Calculated properties

Formula, Functional, Remark, Result
Nb5Se4(110)/BaAl2Te4(100), r2SCAN+rVV10, this method failed a lab check: work of separation, interface separation energy 0.43 J m⁻²
lanthanum copper oxysulfide (101)/CaGa2As2(10-14), r2SCAN+rVV10, -, interface separation energy 1.25 J m⁻²; minimum distance across the interface d_min 1.95 angstrom; interfacial dipole shift -0.08 eV
4H-SiC–a-Nb0.7Al0.3O2.2 interface, r2SCAN with hybrid band edges, a learned potential made the glass, hole tunneling barrier 2.71 eV
film of tantalum nitride (10-10) [P-6m2] on Fe3Al2Si3(001), r2SCAN+rVV10 with HSE06 band edges, this method failed a lab check: a barrier's change between two metals on one substrate, Schottky barrier height for electrons 0.87 eV; Schottky barrier height for holes 0.13 eV
"crystalline iridium on an a-HfSiO4 substrate, with 7 interfacial O atoms per nm²", DFT (r2SCAN), a learned potential made the glass, vacuum work function of the electrode cleaved from the insulator 6.261 eV; work of separation W_sep without relaxation 0.803 J m⁻²
rhenium monosilicide/germanium(110), r2SCAN with HSE06 band edges, -, Schottky barrier height for electrons 0.54 eV; Schottky barrier height for holes 0.11 eV
MoSi2N4/WTeSe heterobilayer, r2SCAN+rVV10 with HSE06 band edges, this method failed a lab check: barrier for holes, valence-band offset (WTeSe minus MoSi2N4) 0.609 eV
Ca0.5Pb0.5HfO3/Ba0.5Sr0.5TiO3 on Ca0.5Pb0.5HfO3(001), a dielectric-dependent hybrid with spin–orbit coupling, -, valence-band offset (Ca0.5Pb0.5HfO3 minus Ba0.5Sr0.5TiO3) 0.591 eV; calculated energy gap of Ca0.5Pb0.5HfO3 4.387 eV; calculated energy gap of Ba0.5Sr0.5TiO3 3.135 eV